orthorhombic HgP2 (#33) by HSE06 => theoretical smallest valence-to-conduction band gap at the same k-point 2.086 eV
Sr6SeTe5 (C2/m) by r2SCAN => hole eff. mass (directional harmonic avg.) 0.401 m_e
tetragonal PbMgSSe (#115) by PBEsol => theoretical smallest valence-to-conduction band gap at the same k-point 0.812 eV
trigonal Sn2PtSe6 (#164) by rVV10 => VRH shear modulus G 18.70 GPa, Hill Young's modulus E_H 48.82 GPa, single-crystal elastic constant C11 109.6 GPa, single-crystal elastic constant C12 38.07 GPa, single-crystal elastic constant C13 26.79 GPa, single-crystal elastic constant C33 36.55 GPa
tetragonal Mg2GeSe4 (#121) by PBEsol+D3 (remark: doubtful: it relaxed to a cell whose proportions differ from the given one's by over 8%) => volume 26 Å³/atom
tetragonal Ni3In (#139) by PET-OMat-S (machine-learned potential) => volume 13 Å³/atom
Ra4S3O (C2/m) by r2SCAN+D4 => ΔE_f -2.3 eV atom⁻¹
4H-tin disulfide, +1.5% shear strain between [1-100] and [11-20] by rVV10 => lowest ω_opt(Γ) (< 0 if imaginary) 28.13 cm⁻¹
hexagonal Ru3Ni (#187) by HSE06 (remark: doubtful: it includes the strain energy of another functional's geometry) => ΔE_f 0.2 eV atom⁻¹
tetragonal Sr2CoAuO (#123) by PBEsol => transverse elastic wave velocity in the polycrystal 2.232 km s⁻¹, Debye temperature from elastic wave velocities 273.7 K
orthorhombic MnGaGe (#69) by r2SCAN => theoretical E_gap 0.0 eV
cubic Y3ScO (#221) by MS2 => volume 23 Å³/atom
rhombohedral PbGe2Si5 (#160) by SevenNet-l3i5 (machine-learned potential) => bulk modulus 63 GPa
AsNS2F6 (C2/m), at 0.5 GPa by HSE06+D3(BJ) => lowest ω_opt(Γ) (< 0 if imaginary) 55.66 cm⁻¹
trigonal NbSn2S2Se4 (#156) by rSCAN => theoretical E_gap 0.0 eV
tetragonal CaGaInS4 (#125) by r2SCAN => mass per unit volume 3.595 g cm⁻³, average distance from each atom to its closest neighbor 2.465 Å, a-axis length 7.258 Å, cell length c 6.188 Å, Ca-site bond length averaged over the 8 nearest neighbours 3.126 Å
monoclinic SrCaGe2TeS3 (#6) by rev-vdW-DF2 => theoretical E_gap 1.2 eV
L12 TiPt3 (Pm-3m), on the lattice of HfPt3 by PBEsol+DMFT => maximum long-time d-shell magnetic moment in the paramagnetic phase 0.116 μB, instantaneous d-shell moment (maximum over sites) 1.552 μB, quasiparticle mass enhancement factor m*/m_b 1.091
MnCdZnO3 (P-3m1) by SevenNet-l3i5 (machine-learned potential) (remark: not the ground state) => bulk modulus 142 GPa
tetragonal sodium hydrosulfide (NaHS) (#87), +1.2% biaxial strain in the (001) plane by r2SCAN => a-axis length 7.394 Å, cell length c 7.813 Å, mass per unit volume 1.743 g cm⁻³, average distance from each atom to its closest neighbor 1.865 Å, minimum first-shell coordination distance d_min of H 1.352 Å, maximum distance from H to its first-shell neighbors 1.352 Å; vs observed: unstrained NaHS (rhombohedral, R-3m): density = 1.79 g/cm³
MgCdZn2Te3S (Cm) by PBEsol => polycrystalline longitudinal sound velocity 3.785 km s⁻¹, transverse elastic wave velocity in the polycrystal 1.905 km s⁻¹, Debye temperature from elastic wave velocities 209.2 K
hexagonal AuAg (#187) by HSE06 => lowest ω_opt(Γ) (< 0 if imaginary) 103.8 cm⁻¹
monoclinic Pb4CdTe2Se3 (#8) by HSE06 (remark: doubtful: the cell and its end members may not have kept one structure) => mixing energy relative to Pb4CdTe5 and Pb4CdSe5 in the I4/m structure 12.99 meV/atom
rhombohedral Ga2Al3P3Sb2 (#160) by r2SCAN (remark: without LO-TO splitting) => highest optical phonon frequency at Γ 440 cm⁻¹